Simulation summary

NaNb3O8 [Pmmn] by r2SCAN → frequency of the highest polar LO mode 1003 cm-1